Calculated properties

We ran r2SCAN on aluminum monoxycarbide (Al2CO) [R-3m, rhombohedral] and found that its atomic volume is 9.9 Å3/atom. We ran PBEsol on YLa3Sb2Se2 [Pm, monoclinic] and found that its atomic volume is 29.2 Å3/atom.